Formula & System & Functional & Remark & Harmonic frequency [cm-1] \\
\hline
α-cristobalite SiO2(101) with 4.9 single silanols per nm² & band of the Si-O stretch of O bonded to Mg and Si (the lower in wavenumber of 2 such; one mode per cell) at the reacting site before the step Mg-O-H* + Hf(NMe2)4 → Mg-O-Hf(NMe2)3* + HNMe2 (earlier: MgCp2 binds at O-H and loses Cp as CpH, then H2O replaces the grafted group's Cp with OH, releasing CpH), 1.6 nm² cell & rev-vdW-DF2 & such values missed their lab check in r2SCAN+rVV10; other bonds also changed, which the equation doesn't show & 1017 \\